Computed values

At the r²SCAN level, Ti2Ta6V (space group C2/m) shows a magnetic moment of 0.00 μB per atom.
At the r²SCAN level, Sc6IrSn2 (space group P-62m) shows a calculated band gap of 0.00 eV.
At the HSE06 level, cubic Pb2EuAl3O8 (lead europium aluminum oxide) (space group Pn-3m) shows a calculated least direct gap of 2.74 eV.
According to r²SCAN, the 193Ir Mössbauer spectrum of tetragonal Sr2MnIr4Ge3 (strontium manganese iridium germanide) (space group P-4m2) has a mean isomer shift against Ir metal of 0.28 mm/s.